Computed values

According to r²SCAN+rVV10//rev-vdW-DF2, HCOOH on Ru(0001) with 5.9 preadsorbed Cl atoms per nm² (slab area 1.02 × 10⁻¹⁴ cm² per cell) (remark: the same calculation in rev-vdW-DF2 missed its lab check on clean surfaces) has an energy of adsorption (negative = exothermic) of -1.03 eV and a ΔE_ads relative to the clean surface (positive = weaker adsorption) of -0.01 eV.
According to PBEsol on HSE06 geometries, a S-for-Si substitution in 4H-carborundum (4H polytype, charge -1, spin 1/2, on the quasi-cubic site of Si, about Cs symmetry, nucleus: Si with 4 C at 1.88 to 1.89 Å, 3.47 Å from the atom with the most spin, mean of 2 alike) has a net spin within the atom's Voronoi cell of 0.003 electrons.
At the HSE06 level, a defect pair of an Y-for-La substitution and a Sr-for-La substitution in hexagonal lanthanum sesquioxide (charge 0, spin 1/2, about C1 symmetry, nucleus: La with 7 O at 2.36 to 2.73 Å, 2.66 Å from the atom with the most spin) (remark: a lower, rearranged state exists; the isotropic part lacks core polarization) shows a smallest-magnitude principal value of the HFC tensor A(¹³⁹La) of -13.5 MHz, a ¹³⁹La A-tensor principal component (intermediate in magnitude) of -14.8 MHz and a ¹³⁹La A-tensor principal component (largest in magnitude) of -17.3 MHz.
According to r²SCAN on r²SCAN+rVV10 geometries, a surface Pt atom (bonded to H and 9 Pt; level with the adsorbate-free surface's top heavy atom; one of 3 alike) beside reacted SiHCl3 (split into Cl3Si (on Pt) and H (on Pt)) on pristine Pt(111) (coverage 0.94 × 10¹⁴ cm⁻²) (remark: other products may be lower) has a ground-state Bader charge of Pt of -0.01 e and a net Bader charge of the core-ionized platinum atom, core-hole charge included of 0.05 e.
At the r²SCAN+rVV10 level, one Kr atom in amorphous SnO2 (at one cell's lowest site, centred 2.69 Å from the nearest atom of the undisturbed glass, closest contact Kr to O 2.83 Å, at rest) (remark: a learned potential made the glass) shows a Bader effective charge of krypton of 0.01 e, a maximum atomic displacement of the glass of 0.16 Å and a deformation energy of the glass of 0.15 eV.
At the DD-PBE0 on HSE06 geometries level, a defect pair of a La-for-Al substitution and a C-for-O substitution in α-aluminum(III) oxide (charge +1, spin 1/2, about C1 symmetry, nucleus: O with 3 Al at 1.82 to 2.14 Å, 2.35 Å from the atom with the most spin) (remark: this charge is never the stable one) shows an isotropic part of the ¹⁷O hyperfine tensor of -91.1 MHz, an axial component of the ¹⁷O hyperfine tensor, (A∥ − A_iso)/2 of -20.4 MHz, a ¹⁷O nuclear quadrupole coupling e²Qq/h of 2.49 MHz and a net spin within the atom's Voronoi cell of 0.122 electrons.
At the HSE06 level, Cd on Zr's site in ZrO2 (space group P42/nmc) (remark: a further charge may be stable) shows a maximum stable charge state of 0.00 e and a lowest stable defect charge state of -2 e.
According to PBEsol at r²SCAN's lattice, Ag on Zn's site next to interstitial H in zinc-blende ZnS (space group F-43m) (charge 0, C3v symmetry, local vibrational mode: the 3rd highest of 4, mostly of atoms other than the defect's H, 2-fold degenerate, in a phonon gap) (remark: its lab check passed, but had no case like this) has a harmonic wavenumber for a supercell of 64 lattice sites with single-k-point sampling of 258 cm^-1.
At the rev-vdW-DF2 level, the ring opening of adsorbed cyclo[C(CF3)CHC(CF3)OSiO] to SiOC(CF3)(CHC(CF3)(O))* on Ir(111) (remark: not checked against measurements) shows a ΔE_rxn (species adsorbed separately) of 0.25 eV.
At the HSE06-D3(BJ)//r²SCAN+rVV10 level, the reaction HfCl4* → Hf vacancy + HfCl4(g) at a top Hf atom (originally bonded to 6 F; already out on the surface, 6.3 Å from its lattice site) on F-covered monoclinic HfO2(-111), 18.3 F atoms/nm² (after surface restructuring, in a cell of 1.31 nm²) (remark: not checked against measurements; a state may be metastable; includes a rearrangement of the surface; the surface has many rebuilt forms, and lower ones may exist; the surface is metastable, as it has a lower form) shows an energy cost of releasing the etch product from the surface into the gas phase of 2.17 eV.
At the RPBE level, Co grain-boundary diffusion in fcc Cu along the Σ5 (210)[001] symmetric tilt boundary (remark: the same calculation in r2SCAN missed its lab check) shows a relative energy of substitutional Co, referenced to the most stable Co state there of 0.00 eV, an energy difference between the substitutional Co–vacancy pair on Cu sites and the most stable state of Co there of 0.45 eV and an energy penalty for Co as an interstitial or interstitialcy relative to its most stable state there of 0.30 eV.
At the HSE06 level, a Mo interstitial in rhombohedral lanthanum aluminium oxide (space group R-3c, #167) shows a nearest-neighbor Mo-O distance (charge state +2) of 2.02 Å, a nearest-neighbor Mo-O distance (charge state +1) of 2.04 Å, a nearest-neighbor Mo-O distance (charge state 0) of 2.12 Å, a nearest-neighbor Mo-O distance (charge state -1) of 2.14 Å and a nearest-neighbor Mo-O distance (charge state -2) of 2.21 Å.